DFT results

formula & symmetry & case & method & remark & result \\
\hline
TaLi5Zn4 & P4/mmm & - & r2SCAN+rVV10 & doubtful & density of states within about 0.2 eV of the Fermi level 0.442 states/eV per atom \\
SrGeP2O8 & C2/m & - & DFT-r2SCAN & doubtful & hole mass (harmonic mean over directions) 1.927 m_e \\
Sc2Ti2PSb & I4mm & - & BLYP & - & density of states within about 0.2 eV of the Fermi level 1.111 states/eV per atom \\
Cu2SnTe3 & Cc & ordered Cc structure & DFT-PBEsol & - & density of states within about 0.4 eV of the Fermi level 0.252 states/eV per atom; energy relative to the Imm2 order 0.964 meV/atom \\
Cd7HgS6Se2 & P3m1 & - & DFT-HSE06 & - & volume 26.5 Å³ per atom \\
La3Cu2Sn4 & C2/m & lattice fixed to that of La3Au2Sn4 & optB88-vdW & - & computed band gap 0.00 eV \\
TiMo3 & Fm-3m & (111) plane strained biaxially by +3% & r2SCAN+rVV10 & - & density of states within about 0.2 eV of the Fermi level 0.797 states/eV per atom; mean Fermi velocity 5.532 10⁵ m/s \\
SrO3 & P-421m & - & DFT-HSE06 & - & energy of formation -1.34 eV per atom \\